Simulation summary

LAK with a full core hole on r²SCAN geometries gives an O atom (neighbours Ga at 1.86 Å (which has 4 O), Ga at 1.91 Å (4 O), Ga at 2.03 Å (4 O); 1.69 Å from the defect) at an O vacancy (charge +2; the missing O was bonded to 3 Ga; nearest metals Ga at 2.2 Å, Ga at 2.3 Å, Ga at 2.3 Å, Ga at 3.4 Å and In at 3.4 Å) in amorphous In-Ga oxide (In:Ga = 1:5) (1 eV broadening, energy scale calibrated to ZnO's measured peak) (remark: not checked against measurements; a learned potential made the glass) a peak cross-section of the O K-edge absorption (1st of 2 peaks) of 1.39 Mb and a peak cross-section of the O K-edge absorption (2nd of 2 peaks) of 0.43 Mb.
r²SCAN with a full core hole gives an O atom (neighbours Ga at 1.87 Å (which has 5 O), Ga at 2.10 Å (5 O), In at 2.18 Å (6 O)) in amorphous In-Ga-Zn oxide (In:Ga:Zn = 1:4:1) (defect-free, quenched sample 5, 1 eV broadening, energy scale calibrated to ZnO's measured peak) (remark: not checked against measurements; a learned potential made the glass) a peak cross-section of the O K-edge absorption (1st of 3 peaks) of 0.99 Mb, a peak cross-section of the O K-edge absorption (2nd of 3 peaks) of 0.81 Mb and a peak cross-section of the O K-edge absorption (3rd of 3 peaks) of 0.98 Mb.